Calculated properties

LaAg2Al3 (space group P6/mmm), Zr substituting for La, 1 in 9 by DFT (PBEsol) (remark: doubtful) -> substitution energy E_sub 1.8 eV
VNb2CN2 (space group Pm), substitutional oxygen impurity at the carbon site (site 1 of 2), 1 in every 4 substituted by HSE06 hybrid DFT -> substitution energy E_sub -4.4 eV
PtIr6Fe (space group P4/mmm), substitutional silver impurity at the iridium site (next to 2 Fe, 8 Ir and 2 Pt), 1 in every 24 substituted by r2SCAN meta-GGA -> substitution energy E_sub 0.9 eV
Mo3NbSe4Te4 (space group P3m1), substitutional chromium impurity at the molybdenum site (next to 6 Se), 1 in every 9 substituted by rVV10 -> substitution energy E_sub 0.8 eV
Zn2HgSe3 (space group Cc), substitutional bismuth impurity at the mercury site, 1 in every 6 substituted by DFT-LDA (remark: doubtful: it includes the strain energy of another functional's geometry) -> substitution energy E_sub 1.4 eV
Cu2ZnGeTe4 (space group I-4), In substituting for Zn, 1 in 4 by N12 (remark: doubtful: it includes the strain energy of another functional's geometry) -> substitution energy E_sub 0.5 eV
Sc6GeSe2S3 (space group C2/m), substitutional zirconium impurity at the scandium site (site 2 of 2), 1 in every 18 substituted by rev-vdW-DF2 (remark: doubtful: it includes the strain energy of another functional's geometry) -> substitution energy E_sub 0.9 eV
Co2CsSe2 (space group I4/mmm), substitutional tellurium impurity at the selenium site, 1 in every 10 substituted by DFT (PBEsol) -> substitution energy E_sub 0.6 eV
AlTa3C2 MAX phase, substitutional platinum impurity at the aluminum site, 1 in every 8 substituted by HSE06 hybrid DFT -> substitution energy E_sub 0.4 eV
CoFe2Ge (space group F-43m), substitutional molybdenum impurity at the germanium site, 1 in every 8 substituted by MACE-MPA-0 (machine-learned potential) -> substitution energy E_sub 0.9 eV
Pt3B (space group P6322), substitutional carbon impurity at the boron site, 1 in every 6 substituted by optPBE-vdW (remark: doubtful) -> substitution energy E_sub 2.2 eV
perovskite TiYO3 (space group Pnma), substitutional germanium impurity at the oxygen site (4-fold site), 1 in every 24 substituted by r2SCAN meta-GGA -> substitution energy E_sub 8.5 eV
CrMo3Nb4 (space group P4/mmm), substitutional vanadium impurity at the niobium site (8-fold site), 1 in every 16 substituted by DFT (PBEsol) -> substitution energy E_sub 0.2 eV
Nb4Ba3KO12 (space group P4/mmm), substitutional carbon impurity at the oxygen site (site 3 of 3), 1 in every 24 substituted by r2SCAN meta-GGA (remark: doubtful) -> substitution energy E_sub 6.0 eV
LaSAt (space group R-3m), substitutional arsenic impurity at the sulfur site, 1 in every 8 substituted by DFT-LDA (remark: doubtful: it includes the strain energy of another functional's geometry) -> substitution energy E_sub 3.4 eV
Nb3Te (space group Pm-3n), substitutional bromine impurity at the tellurium site, 1 in every 16 substituted by r²SCAN+SOC (remark: doubtful: it includes the strain energy of another functional's geometry) -> substitution energy E_sub 2.5 eV